Simulation summary

| crystal | space group | system | theory | remark | substitution energy [eV] |
|---|---|---|---|---|---|
| TaNb2CN2 | No. 156 | substitutional Mo impurity at the Nb site (next to 6 N), sublattice concentration 1/8 | PET-MAD-S 1.6 (machine-learned potential) | - | 1.6 |
| BiSb3 (bismuth antimonide) | No. 160 | substitutional Sn impurity at the Sb site (next to 6 Sb), sublattice concentration 1/21 | DFT (PBEsol) | - | -0.1 |
| SnBiSbSe4 | - | substitutional Cd impurity at the Bi site in a sheet, sublattice concentration 1/4 | DFT (r2SCAN) | - | 0.0 |
| Nb2InC MAX phase | P63/mmc | N substituting for C, 1 in 8 | PET-OMat-S (machine-learned potential) | - | -0.7 |
| TaSiC2 | No. 186 | substitutional In impurity at the Ta site, sublattice concentration 1/8 | DFT (r2SCAN) | doubtful: it includes the strain energy of another functional's geometry | 1.5 |
| bcc V | - | substitutional Hf, sublattice concentration 1/32 | DFT (PBE) | - | 0.9 |
| Zr2CN | No. 166 | substitutional B impurity at the C site, sublattice concentration 1/8 | DFT (PBEsol) | - | 1.0 |
| C15 YIr2 | No. 227 | substitutional Pd impurity at the Ir site, sublattice concentration 1/16 | DFT (PBEsol) | - | 0.0 |